At the r²SCAN ΔSCF on r²SCAN+rVV10 geometries level, a surface N atom (bonded to 5 Ti, and to Mo of the adsorbate; level with the adsorbate-free surface's top heavy atom) beside intact adsorbed MoF6 on TiN(100) (clean surface) (areal coverage of 0.86 per square nanometer) (remark: its lab check passed, but had no case like this) shows a binding energy of the N 1s photoemission line (zero at the Fermi level, calibrated using one measured line) of 397.25 eV, a binding energy offset of the nitrogen 1s photoemission peak from the substrate's own peak of 0.03 eV, an initial-state contribution to the N 1s core-level shift relative to the substrate peak of 0.06 eV and a final-state component of the N 1s CLS (referenced to the substrate line) of -0.03 eV.
At the r²SCAN + 3- and 4-phonon and isotope scattering level, AlN (remark: not checked against measurements) shows a ⟨τ_ph⁻¹⟩ (2 THz, 300 K) of 3.3 ns⁻¹, a ⟨τ_ph⁻¹⟩ (3 THz, 300 K) of 7.0 ns⁻¹, a ⟨τ_ph⁻¹⟩ (4 THz, 300 K) of 13 ns⁻¹, a ⟨τ_ph⁻¹⟩ (6 THz, 300 K) of 32 ns⁻¹, a ⟨τ_ph⁻¹⟩ (8 THz, 300 K) of 63 ns⁻¹ and a ⟨τ_ph⁻¹⟩ (12 THz, 300 K) of 150 ns⁻¹.
According to rev-vdW-DF2, SiH2OCH3 surface species on a NbSi2(10-12) slab with silicon termination (remark: the surface itself rearranges) has a minimum adsorbate–surface O–Si distance of 1.83 Å, a minimum adsorbate–surface Si–Nb distance of 2.60 Å, a d_min(Si_ads-Si_surf) of 2.77 Å, a minimum adsorbate–surface H–Nb distance of 1.96 Å, a length of the C–H bond in the adsorbed state of 1.10 Å and a length of the C–O bond in the adsorbed state of 1.46 Å.
At the r²SCAN+rVV10 level, a free-standing HfO2 slab (parent phase: tetragonal P42/nmc, orientation: (100), cation layers: 8) (indexing cell 3.6 Å × 3.6 Å × 5.2 Å, H2O uptake of 2 per 37 Å² per side) (remark: not checked against measurements) shows a mean interplanar spacing of cation planes 1 and 2 over both film surfaces, indexed from each surface inwards of 1.481 Å, a mean interplanar spacing of cation planes 2 and 3 over both film surfaces, indexed from each surface inwards of 1.995 Å, a mean interplanar spacing of cation planes 3 and 4 over both film surfaces, indexed from each surface inwards of 1.670 Å and a mean interplanar spacing of cation planes 4 and 5 over both film surfaces, indexed from each surface inwards of 1.885 Å.
At the HSE level, polar orthorhombic (Pca21) HfO2 with Al on 12.5% of the cation sites and compensating vacancies on 3.12% of the O sites, with the dopants clustered on neighbouring sites (stress-free, Hf28Al4O62 cell) (remark: not checked against measurements) shows a unit-cell edge length a of 5.251 Å, a lattice constant b of 4.987 Å and a unit-cell parameter c of 5.043 Å.
At the PBEsol on HSE06 geometries level, interstitial Fe complexed with substitutional B in Si (charge 0, spin 3/2, about C3v symmetry, nucleus: Si with 4 Si at 2.35 to 2.36 Å, 4.54 Å from the atom with the most spin, mean of 3 alike) shows a Voronoi spin population of the atom of 0.006 electrons.
At the DFT-LDA level, polar orthorhombic (Pca21) HfO2 with Y on 6.25% of the cation sites and compensating vacancies on 1.56% of the O sites ((001) film at 0% biaxial strain, one quasi-random Hf30Y2O63 cell, single domain, axis 1 the long one and 3 along the polarization as counted from fluorite) (remark: not checked against measurements) shows an effective d33 of a film clamped by its substrate, along the film normal of -3.59 pm/V.
According to TASK on r²SCAN+rVV10 geometries, 2H-WS2 (P63/mmc) with As on 1.56% of the S sites (5.7×10²⁰ cm⁻³) (bulk layered crystal, periodic array of neutral dopants, at the undoped r2SCAN+rVV10 lattice, no spin-orbit coupling) (remark: not checked against measurements) has a scattering potential of the dopant for valence band holes (product of cell volume and r.m.s. matrix element, wave vector change 0.57 Å⁻¹, 0.52 eV from the band edge) of 62 eV Å³.
According to ωB97M-V/SMD//B3LYP-D4 with 12 explicit outer waters plus a DLPNO-CCSD(T) correction found without them, the formation of [TiO(CH4N2O)(OH)2(H2O)2] and H2O from [Ti(OH)4(H2O)2] and CH4N2O in aqueous solution (ligand, in any protonation state: urea) (remark: not checked against measurements, and ωB97M-V/SMD's mean absolute error on binding constants is 1.8 log units) has a base-10 logarithm of the equilibrium constant at 25 °C of 8.4.
According to HSE, near-interface regular Si-Si bond in SiO2 on Si(001) (0.2 Å into the amorphous SiO2 from interface 2, total charge 0, reaction: Si-Si + HCl → Si-Cl + H-Si) (remark: one path at one site in one model; an end point may not be fully relaxed; the path dips below its end; not checked against measurements) has a reaction energy (negative = exothermic) of 1.81 eV.
At the r²SCAN on r²SCAN+rVV10 geometries level, a surface Si atom (bonded to Cl and 3 Ge; 2.0 Å below the surface's top heavy atom) of Cl/Si0.5Ge0.5(100)-(2×1) with two Cl per dimer, one on each atom (remark: one random arrangement of the alloy) shows a ground-state Bader charge of Si of 1.05 e and a QTAIM charge of Si in the presence of the core hole, including the hole's charge of 0.18 e.
According to r²SCAN ΔSCF, Si on La's site in hexagonal La2O3 (space group P-3m1) (charge +1, atom: O with 1 Si at 1.68 Å and 3 La at 2.41 to 2.42 Å, 1.7 Å from the defect) (remark: such values missed their lab check) has an O 1s BE shift referenced to the same crystallographic site in the pristine host of 1.45 eV, an O 1s core-level shift with respect to the site-averaged pristine bulk value of 1.58 eV, an O 1s initial-state CLS vs. the equivalent site in defect-free bulk of 0.78 eV and a ΔE_B(O 1s) due to final-state effects (vs. the same site in the pristine host) of 0.67 eV.